At the transition-state theory on HSE06-D3(BJ)//r2SCAN+rVV10 level, the reaction [C4H6O2]H* + RuO4 → [C4H6O2]ORuO2(OH)* at a full inhibitor layer of butanoic acid (bound by nPrCOOH + NH2* → C4H7O2* + NH3; 4.3 per nm²) on non-crystalline Si3N4 with 4.3 surface NH2 and 4.3 surface NH per square nanometer (1.16 nm² periodic slab, gas held at 10 Pa) (remark: not checked against measurements; its edge-sharing tetrahedra may be unusually reactive; its electronic state is in doubt; one patch of a glass that a learned potential made; the slab has a lower form; with estimated vibrations) shows an Arrhenius activation energy referenced to the adsorbed state at 250 °C of 0.95 eV, a log10 k_fwd (k_fwd in s⁻¹, adsorbed reactant) at 250 °C of 3.3, a log10(k_rev/s⁻¹) at 250 °C of -11.8 and a log10 of the reactive sticking probability at 250 °C of -8.0.